Calculated properties

Calculations on the H_i defect in chalcopyrite Ga0.5Al0.5P with r2SCAN+rVV10 (remark: may include the filling of a band) yield a binding energy for single-H insertion of -2.01 eV.
Calculations on Y5AlTe4 (#12) with r2SCAN yield a G-modulus of 33 GPa and a Young's modulus of 83 GPa.
With the study of a defect (r2SCAN+rVV10, against HSE06's band edges), we obtain for the H_i defect in Be2GaAlSbAsTe2 (#160) a formation energy of the defect with the Fermi level at mid-gap, under growth conditions that favour it of 1.14 eV.
With HSE06, as a correction to r2SCAN, we obtain for the (001) ordered Cd0.125Zn0.875P2 surface (#5) an IP_HSE06 of 4.81 eV and a HSE06 electron affinity of 2.76 eV.
With r2SCAN, we obtain for Ti8Ga5C4 (#187) a magnetic moment of 0.00 μB/atom.
With r2SCAN, we obtain for BaPd2Pt6HgSi8 (#1) a heat of formation of -0.68 eV/atom.
With r2SCAN, we obtain for BaNb2O6 (#12) a heat of formation of -3.08 eV/atom.
Calculations on CuTcO4 (#88) with HSE06 yield a calculated minimum direct band gap of 1.13 eV.
Calculations on CrFe2Pt4 (#12) with r2SCAN yield a heat of formation of -0.36 eV/atom.
With PBEsol, we obtain for the (11-22) surface of W2Co3Ge (P63/mmc) (no spin) a surface formation energy of 2.89 J m⁻².
With r2SCAN-L, we obtain for Pd4CuAg (P-3m1) a magnetic moment of 0.00 μB/atom.
Calculations on the (133) Ce3PtZrO9 surface (#69) with r2SCAN (remark: with the H2O split) yield an E_ad of H2O on a metal(loid) cation of -1.71 eV and a relative energy of adsorption ΔE_ad(H2O) − ΔE_ad(NH3) at a surface metal or metalloid ion of 0.61 eV.
Calculations on TaSiAs (#129) with r2SCAN yield a G-modulus of 106 GPa and a Young's modulus of 260 GPa.
With r2SCAN, we obtain for CsPtGa4Ge2 (P4/mmm) a G-modulus of 19 GPa and a Young's modulus of 49 GPa.
Calculations on the (101) Ti3TaN2 surface (#63) with r2SCAN yield a surface formation energy of 2.47 J m⁻².
Calculations on TlNbO3 (#99) with r2SCAN yield a G-modulus of 31.1 GPa and a Young's modulus of 79.9 GPa.
With r2SCAN+rVV10, we obtain for the (01-14) Mg5InBi4 surface (#164) a work function φ of 4.14 eV.
With r2SCAN, we obtain for Hf3Hg2N2 (#166) a K_0 of 155 GPa.
With r2SCAN, we obtain for the (100) B2 HfOs surface a work function φ of 3.33 eV.
Calculations on PbCdS2 (#227) with DD-r2SCANH with spin-orbit coupling yield a calculated band gap of 1.84 eV.
Calculations on Mg13BeSn13SiP28 (C2) with r2SCANh yield a density of 3.39 g/cm³ and an energy relative to competing phases of 12 meV/atom.
With r2SCAN+rVV10, we obtain for the (001) surface of SrSn2Se5 (Cmcm) a surface formation energy of 0.37 J m⁻².
Calculations on Al2CS (#122) with HSE06 yield a calculated minimum direct band gap of 2.52 eV.
Calculations on BiAsO3 (#14) with optB86b-vdW yield a volume per atom of 15.1 Å³/atom.
With r2SCAN+rVV10, we obtain for InIrTeS3 (#156) a K_0 of 53 GPa.
Calculations on Bi2SeS2 (P321) with HSE06 yield a calculated minimum direct band gap of 1.18 eV.
With r2SCAN+D4, we obtain for Ge16HF31 (#1) a calculated band gap of 3.90 eV.
Calculations on the (001) orthorhombic perovskite KCaF3 surface with r2SCAN yield a surface formation energy of 0.48 J m⁻².
Calculations on the (312) ordered TiRu2Sn0.5Si0.5 surface (#123) with r2SCAN yield a surface formation energy of 2.67 J m⁻².
With r2SCAN, we obtain for the H_i defect in Fe2Co7Al6 (#166) (remark: in a cell of 15 atoms) a binding energy for single-H insertion of 0.09 eV and a lattice volume expansion due to a single hydrogen interstitial of 1.6 Å3.
Calculations on Li2RhAs (#216) with r2SCAN+rVV10 yield a K_0 of 104 GPa.
With r2SCAN+rVV10, we obtain for (H3O)3Cd3(HCl)3I6ClF2 (Cm) a volume per atom of 19.5 Å³/atom.